Computed values

compound	case	theory	remark	copper 2p3/2 electron binding energy below the Fermi level after calibration against a single experimental peak [eV]	Cu 2p3/2 CLS relative to the substrate component [eV]	initial-state component of the Cu 2p3/2 binding energy shift with respect to the substrate line [eV]	final-state (screening) contribution to the Cu 2p3/2 binding energy shift from the substrate line [eV]
clean Cu(111)	surface Cu atom (bonded to 9 Cu, and to Ga of the adsorbate; level with the adsorbate-free surface's top heavy atom; one of 3 alike) beside reacted GaCl3 (split into ClGa (on Cu) and 2 × Cl (on Cu)), coverage 1.14 per nm²	r2SCAN ΔSCF on r2SCAN+rVV10 geometries	its lab check passed, but had no case like this; other products may be lower	932.96	0.15	0.14	0.01